Computed values

crystal & symmetry & theory & result \\
\hline
NaBa4B3N6 & Im-3m & r2SCAN & average on-site force constant of Na 44 N/m; average on-site force constant of Ba 80 N/m; average on-site force constant of B 549 N/m; average on-site force constant of N 311 N/m \\
Gd3Sb5O12 & I-43m & r2SCAN & average on-site force constant of Gd 216 N/m; average on-site force constant of Sb 309 N/m; average on-site force constant of O 179 N/m \\
AgZn2F5 & Cmcm & r2SCAN & average on-site force constant of Ag 60 N/m; average on-site force constant of Zn 171 N/m; average on-site force constant of F 99 N/m \\
Ca4Ta2O9 & P-3c1 & r2SCAN & average on-site force constant of Ca 149 N/m; average on-site force constant of Ta 557 N/m; average on-site force constant of O 204 N/m \\
CuMgZn2Se4 & I-42m & r2SCAN & average on-site force constant of Cu 85 N/m; average on-site force constant of Mg 92 N/m; average on-site force constant of Zn 91 N/m; average on-site force constant of Se 122 N/m \\
Pt5ZnAs & P4/mmm & r2SCAN & average on-site force constant of Pt 165 N/m; average on-site force constant of Zn 72 N/m; average on-site force constant of As 165 N/m \\
NiAl2Cl8 & C2/c & r2SCAN+U+rVV10 & average on-site force constant of Ni 112 N/m; average on-site force constant of Al 261 N/m; average on-site force constant of Cl 105 N/m \\
ScI3 & R-3 & r2SCAN+rVV10 & average on-site force constant of Sc 107 N/m; average on-site force constant of I 62 N/m \\
BaErAgS3 & C2/m & r2SCAN & average on-site force constant of Ag 32 N/m; average on-site force constant of Ba 81 N/m; average on-site force constant of Er 119 N/m; average on-site force constant of S 93 N/m \\
Ca2RuSbO6 & P2_1/c & r2SCAN & average on-site force constant of Ca 132 N/m; average on-site force constant of Ru 401 N/m; average on-site force constant of Sb 533 N/m; average on-site force constant of O 190 N/m \\
InZr3F15 & R-3c & r2SCAN & average on-site force constant of In 333 N/m; average on-site force constant of Zr 415 N/m; average on-site force constant of F 132 N/m \\
Ni2ScSbO6 & R3 & r2SCAN+U & average on-site force constant of Ni 199 N/m; average on-site force constant of Sc 240 N/m; average on-site force constant of Sb 568 N/m; average on-site force constant of O 220 N/m \\
KFeCl3 & Pnma & r2SCAN+U & average on-site force constant of K 29 N/m; average on-site force constant of Fe 94 N/m; average on-site force constant of Cl 62 N/m \\
FeNi5 & Cmmm & r2SCAN & average on-site force constant of Fe 165 N/m; average on-site force constant of Ni 164 N/m \\
KCaVO4 & Cmcm & r2SCAN & average on-site force constant of K 65 N/m; average on-site force constant of Ca 105 N/m; average on-site force constant of V 818 N/m; average on-site force constant of O 226 N/m \\
antifluorite Mg2Sn & - & r2SCAN & average on-site force constant of Mg 58 N/m; average on-site force constant of Sn 100 N/m \\
ordered CdSe0.8S0.2 & P3m1 & r2SCAN+rVV10 & average on-site force constant of Cd 91 N/m; average on-site force constant of Se 119 N/m; average on-site force constant of S 112 N/m \\
LaNiO2(O2) & P-1 & r2SCAN+U & average on-site force constant of La 153 N/m; average on-site force constant of Ni 426 N/m; average on-site force constant of O 209 N/m \\
CaMn8S16 & P-3m1 & r2SCAN+rVV10 & average on-site force constant of Ca 78 N/m; average on-site force constant of Mn 187 N/m; average on-site force constant of S 115 N/m \\
monoclinic Ba2TiO4 & - & r2SCAN & average on-site force constant of Ba 96 N/m; average on-site force constant of Ti 600 N/m; average on-site force constant of O 168 N/m \\
Al2Si2O5(OH)4 & Cc & r2SCAN+rVV10 & average on-site force constant of Al 347 N/m; average on-site force constant of H 288 N/m; average on-site force constant of Si 788 N/m; average on-site force constant of O 424 N/m \\
Cu2CdSnSe3S & Cm & r2SCAN & average on-site force constant of Cu 57 N/m; average on-site force constant of Cd 84 N/m; average on-site force constant of Sn 178 N/m; average on-site force constant of Se 123 N/m; average on-site force constant of S 133 N/m \\
BaCdAsF & P4/nmm & r2SCAN & average on-site force constant of Ba 82 N/m; average on-site force constant of Cd 71 N/m; average on-site force constant of As 90 N/m; average on-site force constant of F 54 N/m \\
CuCr3O8 & C2/m & r2SCAN+U & average on-site force constant of Cu 97 N/m; average on-site force constant of Cr 679 N/m; average on-site force constant of O 247 N/m \\